Within DFT-r2SCAN, Ag₂SiSe₃ in #36 is found to have a bulk modulus of 48 GPa. Na2ZnO2 in P21/c was studied in DFT-r2SCAN, where its volume equals 12.9 Å³ per atom. The (111̄) facet of Ca₂ZrO₄ in #12 was studied in DFT-r2SCAN, where its surface energy equals 0.65 J/m². Within DFT-r2SCAN, AgMg₂GaS₄ in #31 is found to have an energy of formation of -1.15 eV per atom. Ca4As2O9 in P-3c1 was studied in DFT-r2SCAN, where its density equals 4.03 g/cm³, its energy above competing phases equals 169 meV/atom and its cohesive energy equals 5.07 eV/atom. AgZnGa in #156 was studied in DFT-r2SCAN, where its energy of formation equals 0.04 eV per atom. TlFe2Se2 in Cmcm was studied in DFT-r2SCAN, where its shear modulus equals 19 GPa and its Young's modulus equals 51 GPa. NaV₃O₈ in #11 was studied in r²SCAN+rVV10, where its density equals 3.46 g/cm³, its energy above competing phases equals -13 meV/atom and its cohesive energy equals 5.76 eV/atom.